Computed values

According to r2SCAN+rVV10, fluorinated monoclinic ZrO2(001), with 7.5 bridging F per nm², after replacing 1.9 O per nm² by 2 F each (1.07 nm² cell) (remark: a rebuilt layer, which a real surface needn't reach; from a provisional projection) has an ICOHP_avg of unbroken back bonds to F and O (pre-modification, surface Zr that bonds to 1 added F) of -3.84 eV and a post-modification mean ICOHP of intact back-bonds to F and O at surface Zr sites with 1 added F of -4.01 eV.